{"formula": "amorphous-phase InGaZnO4", "case": "O atom (bonded to 3 In and 1 Zn; to 3 In without the defect; 2.58 Å from the defect) at an O vacancy (charge +2; the missing O was bonded to 1 In, 1 Ga and 2 Zn; nearest metals Zn at 1.9 Å, Ga at 2.1 Å, Zn at 2.5 Å, In at 3.0 Å and Ga at 3.1 Å)", "xc": "r2SCAN", "remark": "such values missed their lab check; a learned potential made the glass", "oxygen-17 quadrupolar coupling C_Q [MHz]": 2.43, "quadrupole asymmetry parameter η": 0.21}